InGaZnO4 (amorphous, quench rate = 3 K/ps), Ga atom (neighbours O at 1.88, 1.91, 2.06 and 2.08 Å; H at 1.60 Å; nearest metal Ga at 3.05 Å; 1.58 Å from the defect) at an O vacancy holding two H (charge 0; as two H on metals; the missing O was bonded to 3 Ga; nearest metals Ga at 1.6 Å, Ga at 2.1 Å, Ga at 2.8 Å, Ga at 2.9 Å and Zn at 3.3 Å) by DFT-r2SCAN (remark: such values missed their lab check; a learned potential made the glass; includes a lasting rearrangement of the glass) → ⁷¹Ga quadrupole coupling C_Q (eQV_zz/h) -25.2 MHz, quadrupole asymmetry parameter η 0.29